Simulation summary

PET-OMAD-S (machine-learned potential) predicts that Al2PAs in R3m has a relative energy vs. Cm ordering of 3.927 meV/atom.
Stillinger-Weber (force field) predicts that Zn4Te3S in Cm (P1 ordered phase, 46% dissimilar pairs) has a relative energy vs. Cm ordering of -9.313 meV/atom.
PET-MAD-S 1.6+D3(BJ) (machine-learned potential) predicts that GaAlAs2 in Cm has a relative energy vs. Cm ordering of -1.121 meV/atom.
SCAN gives Ga4PAs2Sb in P1 (P1 ordered phase, 60% dissimilar pairs) (remark: doubtful: it includes the strain energy of another functional's geometry) a relative energy vs. Cm ordering of -0.755 meV/atom.
GGA-PBEsol gives SnGeSb2Te5 in P1 (P1 ordered phase, 44% dissimilar pairs) a relative energy vs. Cm ordering of -0.527 meV/atom.
LAK predicts that InAl2Sc3N6 in P-1 (P-1 ordered phase, 36% dissimilar pairs) (remark: doubtful: it includes the strain energy of another functional's geometry) has a relative energy vs. Cm ordering of -8.299 meV/atom.
HSE gives Li3PSeS3 in Amm2 (remark: doubtful: it includes the strain energy of another functional's geometry) a relative energy vs. Cm ordering of 2.182 meV/atom.
GFN1-xTB (tight binding) gives Al2GaP3 in Cmc21 (Cmc21 ordered phase, 33% dissimilar pairs) a relative energy vs. Cm ordering of 5.997 meV/atom.
GGA-PBEsol predicts that Cd2SSe in Pmc21 has a relative energy vs. Cm ordering of -2.545 meV/atom.
GGA-PBEsol predicts that ScYN2 in C2/m has a relative energy vs. Cm ordering of -3.463 meV/atom.
PBEsol+SOC predicts that Ge2BiSbTe5 in P1 (P1 order with 67% unlike pairs) (remark: doubtful: it includes the strain energy of another functional's geometry) has a relative energy vs. Cm ordering of -3.117 meV/atom.
PBEsol0 predicts that Ge2Sb2Te5 in P1 (P1 ordered phase, 44% dissimilar pairs) (remark: doubtful: it includes the strain energy of another functional's geometry) has a relative energy vs. Cm ordering of -3.435 meV/atom.